First-principles data

crystal, space group, method, bulk elastic modulus [GPa]
Zr6C3ON2, "C2/m, No. 12", r²SCAN, 236
Rb2Mg2S3, "C2/m, No. 12", r2SCAN+rVV10, 32